Computed values

With r2SCAN with HSE06 band edges, we obtain for SrVO3/6H-SiC (0001) (remark: this method failed its lab check) an electron barrier of -0.60 eV and a hole barrier of 3.51 eV.
Calculations on MoSi2 on Si(001), with segregated Hf with r2SCAN with HSE06 band edges (remark: this method failed its lab check) yield an electron barrier of 0.52 eV and a hole barrier of 0.59 eV.
With r2SCAN with HSE06 band edges, we obtain for GdSi/Si (110), with P segregation (remark: this method failed its lab check; 4f levels left out) an electron barrier of 0.47 eV and a hole barrier of 0.65 eV.
Calculations on the Ga (001) [Cmce]/SrO (100) [Fm-3m] interface with r2SCAN+rVV10 with HSE06 band edges (remark: this method failed a lab check: a barrier's change between two metals on one substrate) yield an electron barrier of 1.39 eV and a hole barrier of 3.38 eV.
Calculations on the a-Zr0.8Y0.2O1.9/Ge interface with r2SCAN with hybrid band edges (remark: a learned potential made the glass; this method failed its lab check) yield an electron barrier of 2.213 eV and a hole barrier of 2.762 eV.
With r2SCAN+rVV10 with HSE06 band edges, we obtain for the FeNi (100) [P4/mmm]/ZnTe (110) [F-43m] interface (remark: this method failed a lab check: a barrier's change between two metals on one substrate) an electron barrier of 1.01 eV and a hole barrier of 1.02 eV.
With r2SCAN with HSE06 band edges, we obtain for WGe2/ZnO (10-10) (remark: this method failed its lab check) an electron barrier of -0.04 eV and a hole barrier of 2.54 eV.
With r2SCAN+rVV10 with HSE06 band edges, we obtain for Au (001) on baddeleyite-structured ZrO2 (111) an electron barrier of 1.83 eV. Experiment gives Au on ZrO2 a Schottky barrier for electrons of 3.5 eV (ALD film on (100) Si, internal photoemission).
With r2SCAN with HSE06 band edges, we obtain for NiSb on GaN(10-10) (remark: this method failed its lab check) an electron barrier of 0.98 eV and a hole barrier of 2.17 eV.
With r2SCAN+rVV10 with HSE06 band edges, we obtain for the LaSn3 (110) [Pm-3m]/MoS2 (0001) [R3m] interface (remark: this method failed a lab check: a barrier's change between two metals on one substrate) an electron barrier of 0.37 eV and a hole barrier of 1.04 eV.
Calculations on CaAg on β-Ga2O3(100) with r2SCAN with HSE06 band edges (remark: this method failed its lab check) yield an electron barrier of 0.07 eV and a hole barrier of 4.11 eV.
Calculations on the Zr (0001) [P6_3/mmc]/InGaN2 (010) [Pmc2_1] [wurtzite (10-10)] interface with r2SCAN+rVV10 with HSE06 band edges (remark: this method failed a lab check: a barrier's change between two metals on one substrate) yield an electron barrier of 0.14 eV and a hole barrier of 1.46 eV.
With r2SCAN with HSE06 band edges, we obtain for V3B2/CdTe (110) (remark: this method failed its lab check) an electron barrier of 0.06 eV and a hole barrier of 1.18 eV.
With r2SCAN+rVV10 with HSE06 band edges, we obtain for Zn (0001) on CaWO4 (001) an electron barrier of 1.06 eV.
Calculations on amorphous P0.8Hf0.2O2.4 on GaN with r2SCAN with hybrid band edges (remark: a learned potential made the glass; this method failed a lab check: barrier for electrons) yield an electron barrier of 4.826 eV.
With r2SCAN with HSE06 band edges, we obtain for LaRh3/ZnS (110) (remark: this method failed its lab check) an electron barrier of 0.93 eV and a hole barrier of 2.43 eV.
With r2SCAN with HSE06 band edges, we obtain for NbSi2 on BP(110) (remark: this method failed a lab check: a barrier's change between two contacts on one III–V crystal; this method failed a lab check: a barrier's change between two nitrides or other such compounds on Si or Ge) an electron barrier of 1.33 eV and a hole barrier of 0.62 eV.
Calculations on the LaBi (100) [Fm-3m]/NdPO4 (001) [P2_1/c] interface with r2SCAN+rVV10 with HSE06 band edges (remark: this method failed a lab check: a barrier's change between two metals on one substrate; 4f levels left out) yield an electron barrier of 2.57 eV and a hole barrier of 4.95 eV.
Calculations on the a-Er0.5Ga0.5O0.91N0.39/4H-SiC interface with r2SCAN with hybrid band edges (remark: a learned potential made the glass; this method failed a lab check: barrier for electrons; 4f levels left out) yield an electron barrier of -0.546 eV.
With r2SCAN with HSE06 band edges, we obtain for Cd/AlAs (001) (remark: this method failed a lab check: a barrier's change between two contacts on one III–V crystal; this method failed a lab check: a barrier's change between two nitrides or other such compounds on Si or Ge) an electron barrier of 1.38 eV and a hole barrier of 0.61 eV.
Calculations on Fm-3m Ir(100) on Fm-3m MgO(100) with r2SCAN+rVV10 with HSE06 band edges (remark: this method failed a lab check: a barrier's change between two metals on one substrate) yield an electron barrier of 3.97 eV and a hole barrier of 2.72 eV.
With r2SCAN with HSE06 band edges, we obtain for Er5Si3/Si (100), with N segregation (remark: this method failed its lab check; 4f levels left out) an electron barrier of 0.27 eV and a hole barrier of 0.85 eV.
With r2SCAN with hybrid band edges, we obtain for the a-Ca0.7Si0.3O1.11N0.12/InP interface (remark: a learned potential made the glass; this method failed its lab check) an electron barrier of 2.645 eV and a hole barrier of 1.084 eV.
Calculations on Hf3Si2/Si (111), with Pt segregation with r2SCAN with HSE06 band edges (remark: this method failed its lab check) yield an electron barrier of 0.48 eV and a hole barrier of 0.64 eV.
With r2SCAN with HSE06 band edges, we obtain for PdSn4/6H-SiC (0001) (remark: this method failed its lab check) an electron barrier of 1.14 eV and a hole barrier of 1.77 eV.
With r2SCAN with hybrid band edges, we obtain for the a-Zr0.7Hf0.3O1.22N0.52/4H-SiC interface (remark: a learned potential made the glass; this method failed a lab check: barrier for electrons) an electron barrier of -0.319 eV.
Calculations on the a-Sm0.6Lu0.4O1.09N0.27/4H-SiC interface with r2SCAN with hybrid band edges (remark: a learned potential made the glass; this method failed a lab check: barrier for electrons; 4f levels left out) yield an electron barrier of -0.177 eV.
With r2SCAN with HSE06 band edges, we obtain for K/CdTe (001) (remark: this method failed a lab check: a barrier's change between two contacts on one III–V crystal; this method failed a lab check: a barrier's change between two nitrides or other such compounds on Si or Ge) an electron barrier of 0.60 eV and a hole barrier of 0.64 eV.
Calculations on the PdCu3 (100) [Pm-3m]/Ba3SiO5 (001) [I4/mcm] interface with r2SCAN+rVV10 with HSE06 band edges (remark: this method failed a lab check: a barrier's change between two metals on one substrate) yield an electron barrier of 3.29 eV and a hole barrier of 1.65 eV.
Calculations on I4/mcm CuAl2(110) on P-3m1 CaCd2Sb2(0001) with r2SCAN+rVV10 with HSE06 band edges (remark: this method failed a lab check: a barrier's change between two metals on one substrate) yield an electron barrier of 0.63 eV and a hole barrier of -0.05 eV.
With r2SCAN with HSE06 band edges, we obtain for Ta3B4/SiGe (100) (remark: this method failed its lab check) an electron barrier of 0.80 eV and a hole barrier of 0.23 eV.
Calculations on Sc3In on AlGaN2(10-10) with r2SCAN with HSE06 band edges (remark: this method failed its lab check) yield an electron barrier of 2.02 eV and a hole barrier of 2.16 eV.